Ag2AuBi4 (#12) / PET-OMAD-S (machine-learned potential) / formation energy 0.01 eV per atom
GaSc2Zn5 (#38) / DFT-PBEsol / formation energy -0.36 eV per atom
Hf2SeTe5Zr (#156) / DFT (LDA) (remark: doubtful: it includes the strain energy of another functional's geometry) / formation energy -0.92 eV per atom
As2Ga3N (#119) / DFT-r2SCAN / formation energy -0.26 eV per atom
SSeTi (#115) / MS-B86bl (remark: doubtful: it includes the strain energy of another functional's geometry) / formation energy -1.17 eV per atom
AgSeTeY (#166) / DFT-r2SCAN (remark: doubtful: it includes the strain energy of another functional's geometry) / formation energy -1.24 eV per atom
AgCoNb5V (#25) / PET-OMat-S (machine-learned potential) / formation energy 0.14 eV per atom
PbB2Te4 (I422) / AM05 / formation energy 0.16 eV per atom
Ba2BiNb2O9Sc (#65) / MACE-MPA-0 (machine-learned potential) / formation energy -2.70 eV per atom
W2CoPd2Si4 (P3m1) / DFT-PBEsol / formation energy 0.06 eV per atom
BaGa4O8Sr (#1) / DFT-r2SCAN (remark: doubtful: it includes the strain energy of another functional's geometry) / formation energy -2.46 eV per atom
CaNPSr2 (#74) / SevenNet-0+D3(BJ) (machine-learned potential) / formation energy -1.00 eV per atom